Calculated properties

We ran r2SCAN+rVV10 on bis(cyclopentadienyl)ruthenium adsorbed on a bare Co(0001) slab (coverage 1.19 per nm², reacted: split into RuC10H9 (on Co) and H (on Co), 1 C-H bond opened) (remark: this method missed its lab check; other products may be lower) and found that its reactive chemisorption energy, gas-phase reference (negative = exothermic) is -1.49 eV.
When GaN (P63mc) (wurtzite structure, in tension along [2-1-13], other stresses relaxed) is calculated with RPBE, the true stress in tension at 1% strain is 2.45 GPa, the true stress in tension at 2.5% strain is 6.02 GPa, the true stress in tension at 5% strain is 11.7 GPa, the true stress in tension at 7.5% strain is 16.8 GPa, the true stress in tension at 10% strain is 21.2 GPa and the true stress in tension at 12.5% strain is 25.0 GPa.